Computed values

1. F5PW in P-1: r2SCAN meta-GGA volume 17.3 Å³ per atom
2. Br8HfZr in P2: HSE06 hybrid DFT calculated band gap 3.98 eV
3. GeLiY in F-43m: HSE06 hybrid DFT calculated least direct gap 1.13 eV, calculated band gap with spin-orbit coupling 1.11 eV
4. Al3CsIr4Si in P4/nmm: r2SCAN+rVV10 net magnetic moment 0.00 μB per atom